DFT results

According to r2SCAN, tetragonal Fe-Ti-In compound Fe2TiIn (#123) has an orbital-resolved DOS at E_F for Fe 3d (eV⁻¹ per Fe atom) of 0.99, an orbital-resolved DOS at E_F for Ti 3d (eV⁻¹ per Ti atom) of 0.67, an orbital-resolved DOS at E_F for In 5s (eV⁻¹ per In atom) of 0.063 and an orbital-resolved DOS at E_F for In 5p (eV⁻¹ per In atom) of 0.24.